At the rev-vdW-DF2//r²SCAN+rVV10 level, Si2Cl6 on free-standing monolayer MoS2 with 1/16 of the top-layer S atoms removed (not dissociated, surface concentration 0.72E14 cm-2) (remark: not checked against measurements) shows an adsorption energy (negative if bound) of -0.52 eV. At the DFT-r2SCAN level, a complex of O incorporated on the As sublattice and Si incorporated on the Al sublattice in cubic aluminum arsenide (charge +1, C3v symmetry, local vibrational mode: the highest of 5, 2-fold degenerate) shows a share of the mode's kinetic energy (on the defect's O) of 0.75, a share of the mode's kinetic energy (on an Al 1.92 Å from the defect's O, the highest in share of 3 such) of 0.07, a share of the mode's kinetic energy (on an Al 1.92 Å from the defect's O, the 2nd highest in share of 3 such) of 0.07 and a share of the mode's kinetic energy (on an Al 1.92 Å from the defect's O, the 3rd highest in share of 3 such) of 0.07. At the B3LYP-D4/C-PCM with no outer waters level, [TiO(OH)4]²⁻ in aqueous solution (distorted square-pyramidal geometry, singlet state) shows a O-H bond length of the most positive H of 0.968 Å, a zero-point energy of 137.0 kJ/mol and a coordination number of Ti of 5. At the harmonic transition-state theory on rev-vdW-DF2 level, the reaction SiFI2* → SiI2* + F* on Ni-terminated δ-Ni2Si(100) (axes b < a < c) (remark: this method missed its lab check on barriers; a bond is so stretched that an adsorbate may be little more than its pieces) shows a log10 of the backward rate constant in s⁻¹ (300 °C, per site at unit coverages) of 3.7. According to rev-vdW-DF2, CHNH2 on Al-terminated θ-CuAl2(001) has a net Bader charge on the adsorbate of -1.50 e, a work function change on adsorption (one adsorbate per 1.46 nm²) of -0.43 eV and a highest harmonic wavenumber of the adsorbate of 3346 cm-1. According to r²SCAN-D4//ωB97X-D3(BJ), the gas-phase ligand exchange Ru(dmpd)2 + AlH3 → RuH(dmpd) + AlH2(dmpd) (dmpd: 2,4-dimethylpentadienyl) (remark: not checked against measurements) has a reaction enthalpy at 298 K of 165.7 kJ/mol. According to r²SCAN+rVV10, the reaction RuO4 → RuO3* + O* at a full inhibitor layer of HCOOH (bound by HCOOH → CHO2* + ½ H2; 5.6 per nm²), less one molecule per cell, on clean TiN(100) (surface cell area 1.78 nm²) (remark: not checked against measurements) has a transition-state energy (relative to the separated reactants) of -4.09 eV, an activation barrier (from the adsorbed state) of 0.68 eV, a shift of the transition-state energy by the inhibitor (inhibited less uninhibited surface, each at its best site) of 2.90 eV and a reaction energy (from the separated reactants to the adsorbed products) of -4.15 eV. According to rev-vdW-DF2, the elementary step *Al(C2H5)2(acac) → *Al(C2H5)2 + *acac on the Al/Rh termination of RhAl(110) (acac: acetylacetonate) (remark: this method puts whole depositions too far uphill) has a reaction energy (each species adsorbed separately) of 0.69 eV. According to rev-vdW-DF2, the reaction TaH(Cp)* → Ta(Cp)* + H* on Si-terminated TaSi2(10-12) (remark: this method puts whole depositions too far uphill) has a reaction energy (each species adsorbed separately) of 0.08 eV. At the DFT-r2SCAN level, oxygen vacancy (V_O) close to the interface between amorphous Al2O3 and amorphous InGaZn4O7 (5.1 Å from interface 2 in a-Al2O3, coordinated by 3 Al, E_F at the a-InGaZn4O7 VBM, chemical potential referenced to O2 molecules) (remark: one site in one model; a lower structure may be missing; not checked against measurements) shows a formation energy (charge +2) of 0.01 eV. At the DFT-PBEsol level, the noncentrosymmetric orthorhombic Pca2₁ polymorph of ZrO2 (coherently strained (011) film, +1% biaxial, single ferroelectric domain, 1-axis long, 3-axis parallel to the fluorite-referenced polarization) (remark: not checked against measurements) shows a piezoelectric constant d33,f of a clamped film (along its normal) of -2.50 pm/V. According to rev-vdW-DF2, *CH3CHO → *CH3CO + *H on the Ni/Si-terminated NiSi(111) facet (remark: this method missed its lab check) has an activation barrier from the adsorbed reactant of 0.74 eV and an energy of the transition state relative to the gas-phase reactant of -1.28 eV. According to ωB97M-V//ωB97X-D3(BJ), gaseous AlMe2(NEt2) (name: (diethylamido)dimethylaluminium) (remark: the ion is at best metastable) has a share of the extra electron's orbital in the relaxed anion that lies outside the free atoms' occupied shells of 19 % and a root-mean-square radius of the extra electron's orbital in the relaxed anion of 2.8 Å. According to scalar-relativistic LDA, an isolated pair of neutral Co and As atoms (lowest electronic state found, relative to the separate atoms) (remark: not checked against measurements) has an interaction energy (0.6 Å apart) of 774.4 eV, an interaction energy (0.7 Å apart) of 453.8 eV, an interaction energy (0.8 Å apart) of 269.1 eV, an interaction energy (0.9 Å apart) of 160.3 eV, an interaction energy (1 Å apart) of 94.01 eV and an interaction energy (1.1 Å apart) of 55.54 eV. According to r²SCAN ΔSCF on r²SCAN+rVV10 geometries, an O atom (bonded to C and Si, and to Ga of the surface) of intact adsorbed Si(OEt)4 on amorphous InGaZnO4 with 6.9 OH per nm² (coverage 0.86 per nm²) (remark: not checked against measurements; one small patch, and a learned potential made the glass; the surface is metastable, as it has a lower form; partly dissociated, with a bond stretched by over 18%; a bond of the surface opens) has a core-level O 1s binding-energy shift (relative to O bonded to C and Si in gaseous Si(OEt)4) of -1.03 eV, an initial-state part of the O 1s shift (relative to O bonded to C and Si in gaseous Si(OEt)4) of 0.43 eV and a final-state (screening) part of the O 1s shift (relative to O bonded to C and Si in gaseous Si(OEt)4) of -1.46 eV. At the ωB97M-V//ωB97X-D3(BJ) level, gaseous Zr(NMe2)3⁻ (singlet, anion of: tris(dimethylamido)zirconium) (remark: more diffuse functions might bind the anion more) shows an electronic energy of the triplet relative to the singlet of 0.44 eV. According to DFT-PBEsol, the band of the symmetric N-C stretch of CH3 bonded to N (mixed with the rock of CH3 bonded to N; one mode per cell) at the reacting site after the step O-H* + SiMe3(NMe2) → O-SiMe2(NMe2)* + CH4 on a-SiO2 surface at a coverage of 4.1 OH/nm² (1.5 nm² surface cell) (remark: not checked against measurements; one small patch, and a learned potential made the glass; the product may have lower forms; rough, from few k-points) has an infrared intensity (per cell, summed over both in-plane directions) of 340 km/mol. At the r²SCAN+rVV10 level, methanethiol adsorbed on a-Si3N4 with an areal density of 4.3 per nm² for NH2 and 4.3 per nm² for NH (surface cell area 1.16 nm²) (remark: not checked against measurements; one patch of a glass that a learned potential made; the slab has a lower form) shows a molecular adsorption energy (negative if bound) of -0.61 eV. At the HSE06 + a hydrogenic model with r²SCAN's band mass level, Hf incorporated on the Cd sublattice in zinc-blende cadmium sulphide (remark: spin-orbit coupling matters here, and is left out; less sure for a partly filled d or f shell) shows a transition level above valence band (+2/+1) of 2.00 eV, a transition level below conduction band (+2/+1) of 0.11 eV, a transition level above valence band (+1/0) of 2.08 eV and a transition level below conduction band (+1/0) of 0.03 eV. According to ωB97M(2) with measured sublimation enthalpies and rev-vdW-DF2's formation energy of the solid, the heterogeneous reaction IrCl(CO)3(gas) + 2 Al(CH3)3(gas) → IrAl(solid) + Al(CH3)2Cl(gas) + 3 CO(gas) + 4 CH3(gas) (remark: the same calculation in ωB97M-V missed its lab check) has a reaction enthalpy at 298 K of 5.78 eV. At the ωB97M-V//PBE0-D3(BJ) level, the gas-phase reaction Nb(N(CH3)2)5 → Nb(CH3NCH2)(N(CH3)2)3 + HN(CH3)2 (remark: not checked against measurements) shows a reaction enthalpy at 298 K of 73.8 kJ/mol. At the DFT-HSE06 level, a complex of Ti incorporated on the In sublattice and the O self-interstitial in cubic indium(III) oxide (charge 0, spin 1/2, on the In site with 6 O at a mean 2.19 Å, about C1 symmetry, nucleus: Ti with 7 O at 1.85 to 2.23 Å, part of the defect, 1.85 Å from the atom with the most spin) (remark: transition-metal guests' couplings missed their lab check; this charge is never the stable one; much of the isotropic part may be the PAW potential's error; the orbital term is left out, and may be large) shows an isotropic ⁴⁷Ti hyperfine coupling a of 4.00 MHz. At the B2GP-PLYP-D3(BJ)//ωB97X-D3(BJ) level, F⁻ production by DEA to gas-phase TaF5 with TaF4 as the neutral fragment (remark: not checked against measurements) shows a thermochemical threshold energy at 0 K of 2.67 eV. According to ωB97M-V//ωB97X-D3(BJ), the gas-phase fragmentation of SiCl2(NH2)2⁺ to Cl⁺ and neutral SiCl(NH2)2 (remark: not checked against measurements) has a dissociation energy at 0 K of 8.57 eV.